Simulation summary

Task: estimate the r²SCAN result for MgMnCr4Se8 (F-43m, no. 216).
Answer: μ_0M_s 0.65 T